Simulation summary

- C24H15F6O8BiS8 [P-1]: LDA mean electron mass 2.87 electron masses
- MoReSe6Ta [Cm]: LDA mean electron mass 0.94 electron masses
- MnSe2Te2Zn3 [Cmm2]: vdW-DF-cx (remark: not the ground state; doubtful) mean electron mass 0.99 electron masses
- CaMnO8STe [P3m1]: GGA-PBEsol mean electron mass 0.58 electron masses